cubic aluminum monophosphide
functional: r²SCAN+D4
P-wave velocity: 8.26 km s⁻¹
shear wave velocity: 4.68 km s⁻¹
T_Debye: 562 K
measured: Debye temperature 687 K (300 K)